According to r2SCAN+rVV10, Sc2STe2 [R-3m] (+0.8% isotropic strain within the (0001) plane) has an E_strained − E_unstrained of 0.976 meV atom⁻¹ and an avg. in-plane stress (+ = tension) of 0.838 GPa.
At the PBEsol level, Co5Al [P-62m] (-2% isotropic strain within the (0001) plane) shows an E_strained − E_unstrained of 13.54 meV atom⁻¹ and an avg. in-plane stress (+ = tension) of -10.29 GPa.
At the PET-OMat-S (machine-learned potential) level, CuFeBi [P4/nmm] (ε_[001] = +0.8%, uniaxial) shows an E_strained − E_unstrained of 0.122 meV atom⁻¹ and a uniaxial stress (+ tensile, − compressive) of 0.287 GPa.
According to rev-vdW-DF2, BiBr3 [P2_1/c] (ε_[010] = +1%, uniaxial) has an E_strained − E_unstrained of 0.140 meV atom⁻¹ and a uniaxial stress (+ tensile, − compressive) of 0.170 GPa.